First-principles data

| compound | symmetry | case | functional | remark | result | experiment |
|---|---|---|---|---|---|---|
| ordered Mg0.5Hg0.5I2 | #115 | - | LDA | doubtful: it includes the strain energy of another functional's geometry | energy of formation -0.95 eV per atom | - |
| pyrochlore Lu2Ti2O7 | Fd-3m | - | MS2 | - | hole mass (harmonic mean over directions) 1.182 m_e | - |
| ordered Mg0.5Cd0.5Se | #122 | - | PBEsol | - | lowest optical phonon at the zone centre (negative if imaginary) 48.99 cm⁻¹; mean electronic relative permittivity 5.894 | - |
| rhodochrosite (MnCO3) | #167 | under +4.5% shear between [0001] and [11-20] | SevenNet-0 (machine-learned potential) | not the ground state | energy relative to the unstrained cell 2.045 meV/atom; shear stress 1.355 GPa | - |
| orthorhombic TiNiSi | #62 | biaxially strained by +1% in the (001) plane | PBEsol | - | density of states within about 0.4 eV of the Fermi level 0.547 states/eV per atom; energy relative to the unstrained cell 2.703 meV/atom; mean in-plane stress, positive in tension 3.330 GPa | - |
| ordered Mg0.5Cd0.5S0.5Se0.5 | #160 | uniaxially strained by +0.75% along [11-20] | PBEsol | - | hole mass (harmonic mean over directions) 0.391 m_e; energy relative to the unstrained cell 0.181 meV/atom; uniaxial stress, positive in tension 0.346 GPa | - |
| La2NP | #166 | - | PET-OMAD-S (machine-learned potential) | - | lowest optical phonon at the zone centre (negative if imaginary) -67.04 cm⁻¹ | - |
| ordered KTa0.5Nb0.5O3 | #225 | - | LDA | - | lowest optical phonon at the zone centre (negative if imaginary) -29.81 cm⁻¹; mean electronic relative permittivity 5.954; long-wavelength refractive index (mean over directions) 2.440; birefringence (extraordinary less ordinary index) 0.000 | KTa0.5Nb0.5O3 (alloy): refractive index 2.275 (film, at 488 nm) |
| ordered Ta0.75Nb0.25 | #225 | - | SevenNet-l3i5 (machine-learned potential) | without LO-TO splitting | top optical phonon 155 cm⁻¹ | - |
| TlTaO4 | Cmc21 | - | PBE | - | calculated smallest direct gap 1.064 eV | - |
| ordered ZnIn0.5Al1.5O4 | #166 | - | HSE06 | - | calculated band gap 4.55 eV | - |
| Si2CN4 | #41 | biaxially strained by -2.4% in the (001) plane | GFN1-xTB (tight binding) | - | volume 13.9 Å³ per atom | - |
| SnZrTiS6 | - | 2D form | PBEsol | - | ionization potential 6.46 eV | - |
| Pd2VO4 | #135 | - | PBE+U | - | largest spin moment on one atom 1.550 μB | - |
| Pb2TiSnO6 | #25 | biaxially strained by +1.2% in the (001) plane | PBEsol | - | lattice constant a 4.045 Å; lattice constant b 8.024 Å; lattice constant c 4.095 Å; density 8.458 g/cm³; mean distance to the nearest neighbour 2.052 Å; shortest distance from O to its first shell of neighbours 1.769 Å | - |
| Co3Ag2Cu | P3m1 | -0.8% biaxial strain in the (0001) plane | PBE | - | density of states within about 0.4 eV of the Fermi level 0.799 states/eV per atom; spin polarisation near the Fermi level -59.01 %; largest spin moment on one atom 1.732 μB; energy relative to the unstrained cell 1.569 meV/atom; mean in-plane stress, positive in tension -2.467 GPa | - |
| OsSi | #221 | - | r2SCAN | doubtful | density of states within about 0.2 eV of the Fermi level 0.129 states/eV per atom | - |
| Au2NiSn3 | #167 | - | SevenNet-0 (machine-learned potential) | without LO-TO splitting | top optical phonon 166 cm⁻¹ | - |
| hexagonal La2O3 | - | uniaxially strained by +2% along [0001] | PBE | - | lowest optical phonon at the zone centre (negative if imaginary) 94.74 cm⁻¹; mean electronic relative permittivity 4.729; long-wavelength refractive index (mean over directions) 2.175; birefringence (extraordinary less ordinary index) -0.041 | unstrained La2O3 (P-3m1): electronic permittivity 4 (refractive index squared), refractive index 2.03 (at 589 nm) |
| ordered Sn0.5Ge0.5S | #31 | under +1.5% shear between [001] and [010] | rev-vdW-DF2 | - | mean distance to the nearest neighbour 2.555 Å; shortest distance from Sn to its first shell of neighbours 2.658 Å; longest distance from Sn to its first shell of neighbours 2.667 Å | - |
| TiNiGeV | #31 | - | PBEsol | - | volume 13.4 Å³ per atom | - |
| CaMnIrP2 | #119 | - | LAK | - | density of states within about 0.2 eV of the Fermi level 0.406 states/eV per atom | - |
| ordered Hf0.25Zr0.25Ti0.5O2 | #82 | - | SevenNet-0 (machine-learned potential) | - | volume 10.9 Å³ per atom | - |
| Zn2SeTe | R3m | - | PET-OMAD-S (machine-learned potential) | - | lowest optical phonon at the zone centre (negative if imaginary) 43.49 cm⁻¹ | - |